Simulation summary

crystal; system; theory; remark; initial-state part of the O 1s shift (relative to O bonded to O in gaseous O3) [eV]
(101) face of alpha-cristobalite SiO2 carrying 4.9 hydroxyls per square nanometre as single silanols; "O atom (in C4H10AlO4; bonded to C and O; accepting an H bond from O) of the adsorbed product of the step O-AlMe(OiPr)* + O3 → O-Al(OiPr)(OOOMe)* (earlier: AlMe2(OiPr) monomer binds at O-H and loses Me as CH4), coverage 0.61 per nm²"; r²SCAN ΔSCF on r²SCAN+rVV10 geometries; "not checked against measurements; the product may have lower forms"; -0.24